When the reaction Ni(CO)4* → Ni(CO)3* + CO* on Ni/Si-terminated NiSi(111) precovered with 5.2 Cl per nm² (surface cell area 1.16 nm²) is calculated with harmonic transition-state theory on optB88-vdW//rev-vdW-DF2 (remark: the same calculation in rev-vdW-DF2 missed its lab check on clean surfaces' barriers; the barrier may be far too high, as the path may not begin at the reactant's lowest pose; the layer rearranges into a higher form than its reference, and a lower one may exist; the search may have missed a lower arrangement of the layer; the barrier may be far too high, as the top wasn't joined to the reactant; no saddle, as the path falls straight to the products; may be too fast, as any rise to the separated fragments isn't counted), the log10 of the reactive sticking coefficient at 300 °C, neglecting site blocking by the layer is -9.7.
When cleavage of adsorbed HI into coadsorbed H and I on an Mo(321) surface with a preexisting I coverage of 6.3 nm⁻² (surface cell area 1.11 nm²) is calculated with harmonic transition-state theory on rev-vdW-DF2 (remark: this method missed its lab check on clean surfaces' barriers; any barrier to entering the layer is left out), the log10 of the reactive sticking coefficient at 300 °C, neglecting site blocking by the layer is 0.0.
When HCOOH* dissociation to HCOO* + H* on CH3/Ru(0001) with 5.9 CH3 species/nm² (surface cell area 1.02 nm²) is calculated with harmonic transition-state theory on rev-vdW-DF2 (remark: this method missed its lab check on clean surfaces' barriers; any barrier to entering the layer is left out), the log10 of the reactive sticking coefficient at 300 °C, neglecting site blocking by the layer is 0.0.
When the SiH2I–I bond-breaking step SiH2I2* → SiH2I* + I* on Si-terminated TaSi2(10-12) with 3.9 N(CH3)2 nm⁻² preadsorbed (surface cell area 1.53 nm²) is calculated with harmonic transition-state theory on rev-vdW-DF2 (remark: this method missed its lab check on clean surfaces' barriers; the layer rearranges into a higher form than its reference, and a lower one may exist; any barrier to entering the layer is left out; only an estimate, as no saddle converged), the log10 of the reactive sticking coefficient at 300 °C, neglecting site blocking by the layer is -8.5.
We ran harmonic transition-state theory on r2SCAN+rVV10//rev-vdW-DF2 on the surface reaction Rh(hfac)(CO)2* -> Rh(hfac)(CO)* + CO* over the (111) facet of Rh precovered with 10.2 Si per nm² (1.57 nm² cell, hfac: hexafluoroacetylacetonate) (remark: the same calculation in rev-vdW-DF2 missed its lab check on clean surfaces' barriers; the barrier may be too high, as the path starts above the reactants' lowest state; the slab's lower magnetic state isn't used; may be too fast, as any rise to the separated fragments isn't counted) and found that its reactive sticking coefficient at 300 °C (log10) is 0.0.
We ran harmonic transition-state theory on rev-vdW-DF2 on the reaction Ir(EtCp)(chd)* → Ir(chd)* + (EtCp)* on Ir(111) precovered with 5.6 NH per nm² (1.61 nm² cell, chd: 1,3-cyclohexadiene) (remark: this method missed its lab check on clean surfaces' barriers; counts from the reactant's rearranged layer; the top may be too high, as its layer is in a higher form than the reactant's; the search may have missed a lower arrangement of the layer; the path may rise further; only an estimate, as no saddle converged; may be too fast, as any rise to the separated fragments isn't counted) and found that its log10 of the reactive sticking coefficient at 300 °C, neglecting site blocking by the layer is -11.4.
When the reaction MoOCl4* → MoOCl3* + Cl* on Si-terminated Mo3Si(110) precovered with 17.7 Mo per nm² (1.35 nm² cell) is calculated with harmonic transition-state theory on r2SCAN+rVV10//rev-vdW-DF2 (remark: the same calculation in rev-vdW-DF2 missed its lab check on clean surfaces' barriers; may be too fast, as any rise to the separated fragments isn't counted), the reactive sticking coefficient at 300 °C (log10) is 0.0.
When Si3H8(ads) → SiH3SiH2SiH2(ads) + H(ads) on TiSi2(111) (C54 phase, Si termination, I precoverage 5.9 nm⁻²) (surface cell area 1.36 nm²) is calculated with harmonic transition-state theory on RPBE//rev-vdW-DF2 (remark: the layer has a lower arrangement that the search missed; the layer rearranges into a higher form than its reference, and a lower one may exist; any barrier to entering the layer is left out), the log10 of the reactive sticking coefficient at 300 °C, neglecting site blocking by the layer is -19.0.
When the reaction Ru(acac)2(CO)2* → Ru(CH3C(O)CC(CH3)O)(acac)(CO)2* + H* on Al-terminated RuAl(100) precovered with 4.3 C2H5 per nm² (1.61 nm² cell, acac: acetylacetonate) is calculated with harmonic transition-state theory on rev-vdW-DF2 (remark: this method missed its lab check on clean surfaces' barriers; any barrier to entering the layer is left out; may be too fast, as any rise to the separated fragments isn't counted), the log10 of the reactive sticking coefficient at 300 °C, neglecting site blocking by the layer is 0.0.
We ran harmonic transition-state theory on optB88-vdW//rev-vdW-DF2 on the reaction Si3H8* → SiH3SiH2* + SiH3* on Ru/Si-terminated CsCl-type RuSi(110) precovered with 7.2 Cl per nm² (0.97 nm² cell) (remark: the same calculation in rev-vdW-DF2 missed its lab check on clean surfaces' barriers; the surface itself rearranges; the layer rearranges into a higher form than its reference, and a lower one may exist; any barrier to entering the layer is left out; only an estimate, as no saddle converged) and found that its log10 of the reactive sticking coefficient at 300 °C, neglecting site blocking by the layer is 0.0.
We ran harmonic transition-state theory on r2SCAN+rVV10//rev-vdW-DF2 on the reaction AlH3(N(CH3)3)* → AlH3* + N(CH3)3* on Al-terminated Al3Ti(110) precovered with 6.4 I per nm² (surface cell area 1.4 nm²) (remark: the same calculation in rev-vdW-DF2 missed its lab check on clean surfaces' barriers; the layer has a lower arrangement that the search missed; any barrier to entering the layer is left out; only an estimate, as no saddle converged; may be too fast, as any rise to the separated fragments isn't counted) and found that its log10 of the reactive sticking coefficient at 300 °C, neglecting site blocking by the layer is -1.3.